Calculated properties

Calculations on the gas-phase dissociation PtMe2(PMe3)⁻ → PtMe(PMe3) + CH3⁻ with ωB97M-V//ωB97X-D3(BJ) (remark: not checked against measurements) yield an energy of dissociation at 0 K of 2.63 eV.
With ωB97M-V//ωB97X-D3(BJ), we obtain for the gas-phase dissociation SiCl3(iPr-amd)⁻ → SiCl3⁻ + iPr-amd (iPr-amd: N,N'-diisopropylacetamidinato) (remark: not checked against measurements) an energy of dissociation at 0 K of 1.69 eV.
With ωB97M-V//ωB97X-D3(BJ), we obtain for the gas-phase dissociation La(NH2)(NMe2)2⁺ → La(NH2)(NMe2)⁺ + NMe2 (remark: not checked against measurements) an energy of dissociation at 0 K of 1.49 eV.
With ωB97M-V//ωB97X-D3(BJ), we obtain for the gas-phase dissociation Sc(tBu)Cl2⁺ (rearranged) → Sc(tBu)Cl + Cl⁺ (remark: not checked against measurements) an energy of dissociation at 0 K of 10.70 eV.
With ωB97M-V//ωB97X-D3(BJ), we obtain for the gas-phase dissociation Zr(SiMe3)(OMe)3⁻ → Zr(SiMe3)(OMe)2⁻ + OCH3 (remark: not checked against measurements; a ground state's spin is unsure; the ion is at best metastable; a dipole-bound anion wouldn't show in this basis) an energy of dissociation at 0 K of 4.61 eV.
With ωB97M-V//ωB97X-D3(BJ), we obtain for the gas-phase dissociation Co(EtCp)(OH)⁺ → Co(EtCp)⁺ + OH (remark: not checked against measurements; a ground state's spin is unsure) an energy of dissociation at 0 K of 3.02 eV.
With ωB97M-V//ωB97X-D3(BJ), we obtain for the gas-phase dissociation Ga(NH2)(NHtBu)2⁻ → Ga(NH2)(NHtBu) + NHtBu⁻ (remark: not checked against measurements; the ion is at best metastable) an energy of dissociation at 0 K of 2.73 eV.
With ωB97M-V//ωB97X-D3(BJ), we obtain for the gas-phase dissociation SeCl(OtBu)⁺ → SeCl⁺ + OtBu (remark: not checked against measurements; the ion is at best metastable) an energy of dissociation at 0 K of 3.32 eV.
Calculations on the gas-phase dissociation TeCl(OSiMe3)⁺ → TeCl + OSiMe3⁺ (rearranged) with ωB97M-V//ωB97X-D3(BJ) (remark: not checked against measurements) yield an energy of dissociation at 0 K of 0.78 eV.
Calculations on the gas-phase dissociation Hf(NMe2)2(OEt)⁺ → Hf(NMe2)(OEt) + NMe2⁺ (rearranged) with ωB97M-V//ωB97X-D3(BJ) (remark: not checked against measurements) yield an energy of dissociation at 0 K of 3.98 eV.
With ωB97M-V//ωB97X-D3(BJ), we obtain for the gas-phase dissociation Hf(OMe)4(NMe3)⁺ (in loosely held pieces) → Hf(OMe)4⁺ + NMe3 (remark: not checked against measurements) an energy of dissociation at 0 K of 2.17 eV.
With ωB97M-V//ωB97X-D3(BJ), we obtain for the gas-phase dissociation Se(NH2)(NEt2)⁺ → Se(NH2)⁺ + NEt2 (remark: not checked against measurements; spin-contaminated; the ion is at best metastable) an energy of dissociation at 0 K of 3.18 eV.
Calculations on the gas-phase dissociation SnF(hmds)⁺ → Sn(hmds) + F⁺ (hmds: bis(trimethylsilyl)amido) with ωB97M-V//ωB97X-D3(BJ) (remark: not checked against measurements) yield an energy of dissociation at 0 K of 14.64 eV.
With ωB97M-V//ωB97X-D3(BJ), we obtain for the gas-phase dissociation Nb(tBu)Cl4⁻ → Nb(tBu)Cl3 + Cl⁻ (remark: not checked against measurements) an energy of dissociation at 0 K of 2.16 eV.
With ωB97M-V//ωB97X-D3(BJ), we obtain for the gas-phase dissociation Se(NH2)(OtBu)⁻ → Se(OtBu) + NH2⁻ (remark: not checked against measurements) an energy of dissociation at 0 K of 2.11 eV.
With ωB97M-V//ωB97X-D3(BJ), we obtain for Co(SiH₃)(CO)₃⁺(g, rearranged) → Co(SiH₃)(CO)₂(g) + CO⁺(g) (remark: not checked against measurements; unsure, as CCSD(T) disagrees; the double hybrid and the other functionals disagree; a ground state's spin is unsure) an energy of dissociation at 0 K of 8.23 eV.